Calculations on Na2TaNbO6 (R3) with DFT (r2SCAN) (remark: doubtful: it includes the strain energy of another functional's geometry) yield an energy of mixing from NaNbO3 and NaTaO3 in the R3c structure of 1.448 meV/atom.